First-principles data

When a sheet of SnSb2Te4 (R-3m) (1 layer) is calculated with HSEsol, the electron affinity is 4.3 eV.
When B2 HfCo is calculated with DFT (PBEsol) (remark: not the ground state), the density of states within about 0.4 eV of the Fermi level is 1.000 states/eV per atom and the spin polarisation near the Fermi level is -5.13 %.
When a neutral Na vacancy (3-fold site) in Na2S (Pnma) (24-atom cell) is calculated with PBE+D3, the theoretical widest gap near the Fermi level is 2.412 eV and the theoretical gap between filled and empty levels is 0.000 eV.
When nitrogen substituting for sulfur in hexagonal S1 Se1 Zn2 (No. 186) (1 of 8 replaced) is calculated with PET-OMat-S+D3(BJ) (machine-learned potential), the substitution energy is 2.6 eV.